Computed values

TlPF6 [R-3m, #166], +0.8% (0001) biaxial strain; TASK; computed band gap: 8.76 eV
In2Al2As3N [Amm2, #38]; HSE06; computed band gap: 0.00 eV